First-principles data

Sc2NiPtSb2 (Pm) / DFT (r2SCAN) / C11 206 GPa / C12 75.3 GPa / C13 71.6 GPa / C22 203 GPa / C23 71.0 GPa / C33 210 GPa